According to r2SCAN+rVV10, the etch step (*O)3Si(OCH3) + HF(g) + H2O(g) → (*O)3SiF + CH3OH(g) + H2O(g) (HF replacing OCH3, with H2O as the proton's relay) on α-cristobalite SiO2(101) with 4.9 single silanols per nm² (1.63 nm² cell) has a calculated initial thin-slab band gap including surface states of 6.26 eV and a calculated electronic band gap of the thin slab model at the end of the step, including surface states, with any evolved gas removed of 6.61 eV.

According to HSE06-D3(BJ)//r2SCAN+rVV10, the etch step (*Si)3Si(CH3) + HF(g) → (*Si)2SiF(CH3) + *SiH (HF breaking the Si-Si back bond) on Si(111), with one CH3 on each top Si atom (1.15 nm² cell) (remark: its k-points omit Γ, so the gap may be too wide) has a calculated initial thin-slab band gap including surface states of 1.81 eV, a position of the slab's highest filled level prior to reaction, with the vacuum level set to zero of -4.37 eV, a lowest unoccupied level of the slab relative to the vacuum level before reaction of -2.56 eV, a calculated E<sub>g</sub> of the thin slab at the TS, surface states included of 1.84 eV and a calculated band gap of the thin slab with adsorbed products, including surface states of 1.88 eV.